At the DFT-PBEsol level, v_S⁰ (site 2 of 9) in a sheet of HfSn₄S₉Se (relative to the pure elements, supercell of 30 atoms) shows a formation enthalpy of 1.6 eV.